Simulation summary

Compound  Symmetry  Case  Functional  Remark  Result
MgAg2Cd  Fm-3m  r2SCAN structure  r2SCAN+SOC  -  ballistic conductance per area (across the (001) plane) 0.796 ×10¹⁵ S/m²; ballistic conductance per area (across the (110) plane) 0.781 ×10¹⁵ S/m²; ballistic conductance per area (across the (111) plane) 0.821 ×10¹⁵ S/m²
Pca2_1 HfO$_2$:W with 12.5% W and 6.25% charge-compensating vacancies, both on the cation sublattice  -  mechanically free, single Hf$_{26}$W$_4$O$_{64}$ SQS, monodomain, long axis as 1, polarization as 3, sign of P taken from the fluorite reference  r2SCAN  not checked against measurements  piezoelectric constant e33 -1.64 C/m²; piezoelectric constant e31 -3.09 C/m²; piezoelectric constant e32 -1.99 C/m²; piezoelectric constant e15 -0.73 C/m²; piezoelectric constant e24 0.36 C/m²
interstitial B at the metastable form of the coincidence interface of tetragonal MoSi2(110) with O-terminated α-quartz SiO2(0001)  -  one solute atom per 1.59 nm², matched at 9:7 surface cells, rotated by 19°, SiO2 strained by 4.4% and 4%  r2SCAN  not checked against measurements; an idealized interface, with no sites tried inside the SiO2; the partner has distorted; the clean interface may be only metastable; the host has moments that may be an artifact; the conductor would break within itself first; the fracture surfaces are metastable; the bare oxygen-rich face may have a lower form  free-surface segregation energy from an interstitial site in bulk MoSi2 (negative if bound) (solute on the MoSi2 fracture surface) -2.78 eV
the reaction SiBr4* → SiBr3* + Br* on Si-terminated tetragonal WSi2(112)  -  -  optB88-vdW//rev-vdW-DF2  the same calculation in rev-vdW-DF2 missed its lab check  activation barrier from the adsorbed reactant 0.31 eV; energy of the transition state relative to the gas-phase reactant -0.34 eV
gaseous La(vinyl)Cl2  -  -  PBE0-D3(BJ)  -  dipole moment 4.34 D; HOMO energy -7.50 eV; theoretical HOMO-LUMO gap 5.39 eV; zero-point energy 108.9 kJ/mol; standard entropy at 298 K 388 J/(mol K); harmonic wavenumber of the strongest infrared band 310 cm-1
amorphous mixed oxide of indium, gallium and zinc in the atomic proportions 2:3:1  -  O atom (bonded to 2 In, 1 Ga and 1 Zn; 3.24 Å from the defect) at an O vacancy (charge 0; the missing O was bonded to 2 In and 1 Ga; nearest metals In at 2.2 Å, In at 2.3 Å, Ga at 2.9 Å, In at 3.0 Å and Zn at 3.4 Å)  LAK on r2SCAN geometries  such values missed their lab check; a learned potential made the glass; it may ionize in a larger cell  quadrupole coupling C_Q of ¹⁷O -2.86 MHz
Σ3 (112)[1-10] symmetric tilt grain boundary of CsCl-structured RuAl with substitutional Mg on Al sites  -  segregant areal density 2.29 nm^-2  PBEsol + Landauer transport  the same calculation in r2SCAN missed its lab check on pure metals' clean boundaries; may not be converged  specific resistance added to the clean boundary's 0.045 fΩ m²; specific resistance 0.667 fΩ m²; mean electron reflection probability 47.7 %; Landauer conductance per area 0.7157 ×10¹⁵ S/m²
gas-phase reaction SrF2 → SrF + F  -  -  a collision-limit estimate on ωB97M-V//PBE0-D3(BJ)  not checked against measurements  log10 of an upper bound on the high-pressure rate constant in s⁻¹ (200 °C) -47.6; log10 of an upper bound on the high-pressure rate constant in s⁻¹ (300 °C) -36.5; log10 of an upper bound on the high-pressure rate constant in s⁻¹ (400 °C) -28.7
dissociation of gas-phase WF$_4$Cl⁺ into WF$_4$⁺ and Cl  -  -  ωB97M-V//ωB97X-D3(BJ)  not checked against measurements  dissociation energy at 0 K 3.23 eV
F interstitial in amorphous InGaZnO$_4$ (cooling rate 270 K/ps)  -  fluoride-type F with two Ga nearest neighbors (1.97, 2.03 Å), defect in the -1 state  r2SCAN  a learned potential made the glass  highest harmonic wavenumber of the defect's atoms, with the host held 418 cm-1; Bader charge of that F -0.81 e
amorphous SiO$_2$ surface at a coverage of 4.1 Si-CH$_3$ groups per nm²  -  C atom (in a molecule with no bond to the surface; bonded to H and 2 N; C-N 1.32 to 1.34 Å) of intact adsorbed 1,2,4-triazole, coverage = 0.69/nm2  HSE06 ΔSCF on r2SCAN+rVV10 geometries  its lab check passed, but had no case like this; one small patch, and a learned potential made the glass  core-level C 1s binding energy (from the vacuum level of the adsorbate-free surface, calibrated to one measured line) 291.12 eV
IrAl  Pm-3m  free-standing (110) nanofilm (thickness 0.64 nm), 3-atomic-layer slab, ordered Cl adsorption on the top side at a coverage of 7.9 × 10¹⁴ atoms/cm², conduction along [001] at 300 K  r2SCAN  not checked against measurements; the adsorbed atoms are so close that they probably repel and overlap  ballistic conductance per width (Fermi level shifted by -0.2 eV) 7.44 G₀/nm; ballistic conductance per width (Fermi level shifted by -0.1 eV) 7.74 G₀/nm; ballistic conductance per width (Fermi level shifted by +0.1 eV) 6.44 G₀/nm; ballistic conductance per width (Fermi level shifted by +0.2 eV) 6.19 G₀/nm
reaction SiOI$_2$(g) → SiOI(g) + I(g)  -  -  ωB97M-V//ωB97X-D3(BJ)  not checked against measurements  bond dissociation energy at 0 K 2.61 eV
aqueous reaction H3PO4 + Nb(O)(OH)2(NHNb(O)(OH)2) → P(O)(OH)2(ONb(O)(OH)2) + Nb(O)(OH)2(NH2)  -  undissociated solutes at 1 mol L⁻¹ in pure water, no explicit solvent molecules  LC-ωPBE-D3(BJ)/SMD//B3LYP-D4  checked against only a few measurements  Gibbs energy of reaction at 25 °C -73.7 kJ/mol
Ni$_3$Si  Pm-3m  nickel-on-silicon antisite defect (Ni$_{\mathrm{Si}}$)  RPBE + dilute-defect thermodynamics  not checked against measurements; it's magnetic in only some functionals  effective formation energy at low temperature (stoichiometric crystal) 1.08 eV
the reaction SiF3N(CH3)2* → SiF2N(CH3)2* + F* on Si-terminated TaSi2(10-12)  -  -  RPBE//rev-vdW-DF2  DFT didn't follow the whole path  energy of the transition state relative to the gas-phase reactant 1.26 eV
H interstitial close to the Si(001)/Si$_3$N$_4$ interface  -  0.5 Å into Si, measured from interface 1, 1 N bonds (q = +1), 1 Si bonds (q = -1)  HSE06  one site in one model; a metastable level; the H stays a proton, with its electrons on the stack's own atoms; its depth differs with its charge; this method missed its lab check; includes rebonding  mass-weighted displacement ΔQ between the charge states (0/-1) 9.0 amu^½ Å
homogeneous gas-phase silylation step SiF$_4$ + SiH$_4$ → SiH$_3$SiF$_3$ + HF  -  -  PW6B95-D3(BJ)//ωB97X-D3(BJ)  not checked against measurements  reaction enthalpy at 298 K 151.3 kJ/mol
gas-phase protolysis Ni(CH2CHCH2)Cp + HI → Ni(CH2CHCH2)I + CpH  -  -  CCSD(T)//ωB97X-D3(BJ)  the same calculation in ωB97M-V missed its lab check on transition metals' reaction enthalpies; a large T1 diagnostic  reaction enthalpy at 298 K 43.5 kJ/mol
amorphous In-Ga oxide (In:Ga = 2:1)  -  O atom (bonded to 2 In and 1 Ga at 1.80 to 2.08 Å), defect-free, quenched sample 1  r2SCAN  such values missed their lab check; a learned potential made the glass  quadrupole coupling C_Q of ¹⁷O 4.56 MHz; field-gradient asymmetry η 0.30
bixbyite In2O3  Ia-3  interstitial Cu, in the growth that favours it most, with chemical potentials relative to the elements of 0 eV for Cu  r2SCAN with HSE06 band edges + a hydrogenic model with r2SCAN's band mass  a lower state may be missing; not checked against measurements  formation energy with Fermi level at valence band top (charge 0) 2.42 eV
CsCl-type IrAl(110) with a thin melt-quenched Si$_3$N$_4$ cap  -  47 atoms/nm² layer, averaged over 2 samples, 101 Å² surface cell  r2SCAN  not checked against measurements; a learned potential made the layer; a wider cell would probably scatter more  fraction of reflected electrons that keep their in-plane wavevector 0.74; fraction of electrons reflected into another band 0.12
C  Fd-3m  in compression along [111], other stresses relaxed  r2SCAN  -  transverse strain (along [1-10], at 29% compressive strain) 9.0 %; transverse strain (along [1-10], at 30% compressive strain) 11.7 %
amidinate-to-amidine conversion on Co(0001) (iPr-amd* + CH$_3$OH* → HiPr-amd* + CH$_3$O*)  -  HiPr-amd: N,N'-diisopropylacetamidine, iPr-amd: N,N'-diisopropylacetamidinate  harmonic transition-state theory on RPBE//rev-vdW-DF2  -  log10 of the forward rate constant in s⁻¹ (200 °C, per site at unit coverages) 4.4; log10 of the forward rate constant in s⁻¹ (300 °C, per site at unit coverages) 5.7; log10 of the forward rate constant in s⁻¹ (400 °C, per site at unit coverages) 6.6; log10 of the backward rate constant in s⁻¹ (300 °C, per site at unit coverages) 7.9
hydrogenated amorphous silicon carbide (SiC:H) with 42% H (modelled as Si40C44H60)  -  reaction Si-C + H2 → Si-H + H-C of one molecule with one Si-C bond, at one 1.88 Å bond picked as typical, with the attacked Si bonded to 4 C, and the leaving C to 2 H and 2 Si at angles of 107°, 108° and 111° to the bond  rev-vdW-DF2 on r2SCAN+rVV10 geometries  the same calculation in r2SCAN+rVV10 missed its lab check on reaction energies; the glass is a bond-switching model  reaction energy (from the free gas and the empty glass, negative if favourable) 1.10 eV
CHC(CH)N adsorbed on Si-terminated CoSi$_2$(111) with 16.1 × 10¹⁴ atoms/cm² of predeposited Si  -  lateral cell area: 1.12 nm²  rev-vdW-DF2  this method missed its lab check on clean surfaces  formation energy (against CH4(g), NH3(g) and H2(g)) 5.74 eV; change in adsorption energy from the clean surface (positive if weaker) 1.37 eV
the gas-phase protolysis MoF6 + HN(CH3)2 → Mo(N(CH3)2)F5 + HF  -  -  PW6B95-D3(BJ)//ωB97X-D3(BJ)  the same calculation in ωB97M-V missed its lab check on activation energies  activation enthalpy at 298 K (from separated reactants, singlet path) 44.9 kJ/mol
pseudomorphic Al$_{0.25}$Ga$_{0.75}$N/GaN(0001)  -  N atom (bonded to 3 Ga at 1.99 Å and 2 Al at 2.02 to 2.29 Å; 5.0 Å from the defect's centre; 4.0 Å into the Al0.25Ga0.75N from the interface at the N face (000-1) of GaN) at an N vacancy (charge +3; 0.9 Å into the GaN from the interface at the N face (000-1) of GaN) in a stack  HSE06 ΔSCF  atoms' shifts narrowly missed their lab check; one small model of the interface; the alloy is an ordered stand-in  core-level N 1s binding-energy shift (relative to the same atom without the defect) 1.32 eV
aqueous half-reaction [Cu(C2H8N2)2(H2O)2]²⁺ + e⁻ ⇌ [Cu(C2H8N2)2]⁺ + 2 H2O  -  ligand, in any protonation state: ethylenediamine  PBE0-D3(BJ)/SMD//B3LYP-D4 with no outer waters and a literature proton hydration energy  the same calculation in ωB97M-V/SMD missed its lab check; the method's mean absolute error on like measurements is 0.38 V  standard reduction potential vs SHE -0.36 V
Ru(OH)* + H* → Ru* + H$_2$O* on Ru(0001)  -  -  RPBE//rev-vdW-DF2  the saddle is only one stage's, and another may be higher; DFT didn't follow the whole path  activation barrier from the separately adsorbed reactants 1.52 eV
an isolated pair of neutral Mn and In atoms  -  lowest electronic state found  scalar-relativistic r2SCAN  -  highest occupied orbital energy (1.3 Å apart) -4.38 eV; highest occupied orbital energy (1.4 Å apart) -4.11 eV; highest occupied orbital energy (1.5 Å apart) -4.22 eV; highest occupied orbital energy (1.6 Å apart) -4.33 eV; highest occupied orbital energy (1.8 Å apart) -4.31 eV; highest occupied orbital energy (2 Å apart) -4.03 eV
wet chemical oxidation of the Si-Si bond of SiH$_2$(OH)-SiH$_3$ (Si cluster model) with aqueous H$_2$O$_2$  -  3 additional explicit water molecules, 1 M etchant, stepwise oxidation  r2SCAN-D4/SMD//B3LYP-D4  this method missed its lab check  Gibbs energy of the reactant complex relative to the separated reactants (25 °C) 16.4 kJ/mol; Gibbs energy of the first transition state relative to the separated reactants (Si-O forms and 2 H transfers, 25 °C) 58.1 kJ/mol; Gibbs energy of the first intermediate relative to the separated reactants (adduct, 25 °C) 55.5 kJ/mol; Gibbs energy of the second transition state relative to the separated reactants (2 H transfers, 25 °C) 57.2 kJ/mol; Gibbs energy of the second intermediate relative to the separated reactants (adduct, 25 °C) 34.2 kJ/mol; Gibbs energy of the third transition state relative to the separated reactants (Si-O forms, Si-Si breaks, O-O breaks and H transfer, 25 °C) 42.5 kJ/mol